Calculated properties

K₂CdSiO₄ [I4̄] by PBEsol, harmonic -> lowest Γ-point optical phonon frequency (PBEsol, negative if imaginary) 61 1/cm, GGA-PBEsol frequency of the top Gamma-point phonon excluding the LO shift 856 1/cm, lowest phonon frequency at cell-doubling q-points (PBEsol, negative if imaginary) -57 1/cm, most negative phonon frequency (PBEsol, 0 if no imaginary modes) -57 1/cm, upper edge of the PBEsol phonon spectrum 928 1/cm
NaNbB₂O₆ [P2₁] by PBEsol, harmonic -> lowest Γ-point optical phonon frequency (PBEsol, negative if imaginary) 58 1/cm, GGA-PBEsol frequency of the top Gamma-point phonon excluding the LO shift 1457 1/cm, lowest phonon frequency at cell-doubling q-points (PBEsol, negative if imaginary) -28 1/cm, most negative phonon frequency (PBEsol, 0 if no imaginary modes) -28 1/cm, upper edge of the PBEsol phonon spectrum 1479 1/cm
Sr₃CaSnO₆ [R3̄c] by PBEsol, harmonic -> lowest Γ-point optical phonon frequency (PBEsol, negative if imaginary) 105 1/cm, GGA-PBEsol frequency of the top Gamma-point phonon excluding the LO shift 585 1/cm, lowest phonon frequency at cell-doubling q-points (PBEsol, negative if imaginary) 68 1/cm, most negative phonon frequency (PBEsol, 0 if no imaginary modes) 0 1/cm, upper edge of the PBEsol phonon spectrum 590 1/cm, average phonon frequency (PBEsol) 272 1/cm
La₂LuScO₆ [R3] by PBEsol, harmonic -> lowest Γ-point optical phonon frequency (PBEsol, negative if imaginary) 112 1/cm, GGA-PBEsol frequency of the top Gamma-point phonon excluding the LO shift 648 1/cm, lowest phonon frequency at cell-doubling q-points (PBEsol, negative if imaginary) 60 1/cm, most negative phonon frequency (PBEsol, 0 if no imaginary modes) 0 1/cm, upper edge of the PBEsol phonon spectrum 648 1/cm, average phonon frequency (PBEsol) 289 1/cm
BaLuPt₂ [Pmmn] by PBEsol, harmonic -> lowest Γ-point optical phonon frequency (PBEsol, negative if imaginary) 32 1/cm, GGA-PBEsol frequency of the top Gamma-point phonon excluding the LO shift 138 1/cm, lowest phonon frequency at cell-doubling q-points (PBEsol, negative if imaginary) 14 1/cm, most negative phonon frequency (PBEsol, 0 if no imaginary modes) 0 1/cm, upper edge of the PBEsol phonon spectrum 144 1/cm, average phonon frequency (PBEsol) 86 1/cm